Calculated properties

Crystal & Symmetry & Case & Functional & Remark & on-site IFC of Ni (softest axis) [eV/Å²] & Middle eigenvalue of the on-site force-constant matrix of Ni [eV/Å²] & on-site force constant of Ni along the stiffest direction [eV/Å²] \\
\hline
wurtzite AlN & P63mc & Ni on Al's site, charge -2, 1 unpaired electron & HSE06 hybrid DFT & rough, as an atom is too loosely held to be harmonic & 2.1 & 2.3 & 10.3 \\